Simulation summary

| Compound | Symmetry | System | Theory | Result |
|---|---|---|---|---|
| beta1-AlCu3 | - | substitutional silver on the aluminum site, 1 in 8 | r2SCAN | lattice constant a 5.801 Å; mean distance from the doped site to its 8 nearest neighbours 2.571 Å; change in volume per atom 0.988 % |
| strontium copper germanide (Sr2CuGe2) | - | (010) film, about 9 Å thick (on the ordered crystal's own axes) | PBEsol | lattice constant a 11.04 Å; lattice constant b 11.40 Å; mean distance to the nearest neighbour 2.672 Å; height between the outermost atoms 6.950 Å |
| orthorhombic WNb5C2N4 | Imm2 | - | r2SCAN | lattice constant a 2.962 Å; lattice constant b 17.18 Å; lattice constant c 5.132 Å |
| ordered Hf0.6Ti0.4S2 | - | sheet | r2SCAN | lattice constant a 3.573 Å; lattice constant b 15.51 Å; height between the outermost atoms 2.932 Å |
| hexagonal manganese iron arsenide (MnFeAs) | P-62m | substitutional germanium on the arsenic site (next to 6 Fe and 3 Mn), 1 in 9 | PBEsol | lattice constant a 6.272 Å; lattice constant c 3.287 Å; mean distance from the doped site to its 9 nearest neighbours 2.393 Å; change in volume per atom 0.201 % |
| rhombohedral ScLiC2O6 | R-3 | substitutional germanium on the carbon site, 1 in 8 | HSE06 | lattice constant a 4.803 Å; lattice constant c 15.48 Å; mean distance from the doped site to its 3 nearest neighbours 1.681 Å; change in volume per atom 3.371 % |
| FeCo3Al4 | P4/mmm | Ir substituting for Co (site 2 of 2), 1 in 12 | PBEsol | lattice constant a 2.838 Å; lattice constant c 11.38 Å; mean distance from the doped site to its 8 nearest neighbours 2.516 Å; change in volume per atom 1.383 % |
| 1T-niobium(IV) selenide | P-3m1 | substitutional nickel on the niobium site, 25% Ni | r2SCAN+rVV10 | lattice constant a 3.521 Å; lattice constant c 6.140 Å; mean distance from the doped site to its 6 nearest neighbours 2.491 Å; change in volume per atom -0.678 % |